First-principles data

According to HISS, Mo substituting for Al in YAlO3 in Pnma (1 in 8) has a calculated largest spacing between adjacent energy levels near the Fermi level of 4.334 eV, a calculated E_LUMO − E_HOMO of 4.334 eV and a total spin moment per cell of 3 Bohr magnetons. According to r2SCAN+D3(BJ), S_Cl in rubidium lithium lutetium chloride (Rb₂LiLuCl₆) in No. 225 (site fraction 1/24) (remark: doubtful: the run may have ended in a false, metastable or unconverged electronic or spin state) has a calculated largest spacing between adjacent energy levels near the Fermi level of 4.522 eV and a calculated E_LUMO − E_HOMO of 0.000 eV. According to mBEEF, Se_P in lithium strontium phosphide (LiSrP) in No. 129 (site fraction 1/16) has a calculated largest spacing between adjacent energy levels near the Fermi level of 1.503 eV and a calculated E_LUMO − E_HOMO of 0.000 eV. According to DD-RSH-CAM, Oᵢ⁰ in TaPO₅ in No. 129 (calculated in a cell of 28 atoms) has a calculated largest spacing between adjacent energy levels near the Fermi level of 6.253 eV and a calculated E_LUMO − E_HOMO of 6.253 eV. At the DFT-HSE06 level, Th₂NAsO in No. 156 shows a calculated largest spacing between adjacent energy levels near the Fermi level of 1.550 eV and a calculated E_LUMO − E_HOMO of 1.550 eV. At the DFT-PBEsol level, α-PbO2-type manganese(II) fluoride shows a calculated largest spacing between adjacent energy levels near the Fermi level of 2.055 eV and a calculated E_LUMO − E_HOMO of 2.055 eV. When MnF2 (phase not stated) is measured, the band gap is 9.9 eV (polymorph uncertain). At the DFT-HSE06 level, a neutral Al-on-Sb antisite (site 2 of 2) in Ga5AlN3Sb3 in Cm (36-atom cell) shows a calculated largest spacing between adjacent energy levels near the Fermi level of 0.508 eV and a calculated E_LUMO − E_HOMO of 0.508 eV. At the DD-r2SCANH level, I_Se in germanium diselenide (GeSe₂) in No. 122 (site fraction 1/32) shows a calculated largest spacing between adjacent energy levels near the Fermi level of 1.349 eV, a calculated E_LUMO − E_HOMO of 1.140 eV, a total spin moment per cell of 1 Bohr magnetons and a largest on-site spin moment of 0.127 Bohr magnetons. Experiment gives undoped GeSe2 (amorphous) an optical gap of 2.2 eV (optical absorption). According to HSEsol+SOC, Au substituting for Ag in Ag2HgSnS2Se2 in C2 (12.5% Au) has a calculated largest spacing between adjacent energy levels near the Fermi level of 0.833 eV and a calculated E_LUMO − E_HOMO of 0.833 eV. According to B3LYP, Ag_Sr⁰ in strontium silver gold oxide (Sr₂AgAuO₄) in No. 12 (calculated in a cell of 24 atoms) has a calculated largest spacing between adjacent energy levels near the Fermi level of 1.986 eV, a calculated E_LUMO − E_HOMO of 0.000 eV and a largest on-site spin moment of 0.214 Bohr magnetons. At the DFT-r2SCAN level, In_Zn in zinc aluminum selenide (Zn₃Al₂Se₆) in No. 146 (8.33% In-doped) (remark: doubtful: the moment doesn't fit the electron count, so bands are partly filled on this k-mesh) shows a calculated largest spacing between adjacent energy levels near the Fermi level of 1.793 eV and a calculated E_LUMO − E_HOMO of 0.000 eV. According to DD-r2SCANH, P_O (3-fold site) in Mg₂BiAsO₆ in No. 63 (8.33% P-doped) (remark: doubtful: a missing or small moment may come from starting with too little spin, or none) has a calculated largest spacing between adjacent energy levels near the Fermi level of 2.072 eV, a calculated E_LUMO − E_HOMO of 0.000 eV, a total spin moment per cell of 0.000 Bohr magnetons and a largest on-site spin moment of 0.000 Bohr magnetons. At the optPBE-vdW level, Zn_Al (site 2 of 2) in Al₂B₄N₅As in No. 146 (site fraction 1/8) shows a calculated largest spacing between adjacent energy levels near the Fermi level of 3.002 eV and a calculated E_LUMO − E_HOMO of 0.158 eV. At the MS1 level, LiNbO3-type ZnTiO3 in R3c shows a calculated largest spacing between adjacent energy levels near the Fermi level of 3.382 eV and a calculated E_LUMO − E_HOMO of 3.382 eV. Measurements on ZnTiO3 (R-3) find a band gap of 3.1 eV. According to DD-r2SCANH, Mg2CdZnSe4 in I-42m has a calculated largest spacing between adjacent energy levels near the Fermi level of 3.326 eV and a calculated E_LUMO − E_HOMO of 3.326 eV. At the DFT-HSE06 level, calcium magnesium hydride (Ca₄Mg₃H₁₄) in No. 157 shows a calculated largest spacing between adjacent energy levels near the Fermi level of 4.211 eV and a calculated E_LUMO − E_HOMO of 4.211 eV.